## a-SnO$_{2}$, reaction Sn-O + CH3OH → Sn-OCH3 + H-O of one molecule with one Sn-O bond, single 1.92 Å bond picked for low TS energy, attacked Sn 6-fold coordinated by O, leaving O 2-fold coordinated by Sn, bond angle at that O 140°
r²SCAN on r²SCAN+rVV10 geometries results
remark: not checked against measurements; a learned potential made the glass; other bonds change too; the search is unsure in glasses with a metal
energy of the molecule beside the bond before it reacts (relative to the free gas and the empty glass): 1.00 eV